First-principles data

Within LAK on r²SCAN geometries, a Zn atom (bonded to 4 O; 2.47 Å from the defect) at interstitial H (charge -1; as a hydroxyl; nearest metals Zn at 2.5 Å, In at 2.8 Å, Ga at 2.9 Å, In at 2.9 Å and Ga at 3.5 Å) in low-density amorphous InGaZnO4 (4.75 g/cm³) (remark: such values missed their lab check; a learned potential made the glass; it may ionize in a larger cell; metals trap two of the electrons, and in HSE06 such forms are almost never as stable as charge +1; includes a lasting rearrangement of the glass) is found to have a quadrupole coupling C_Q of ⁶⁷Zn of -12.7 MHz.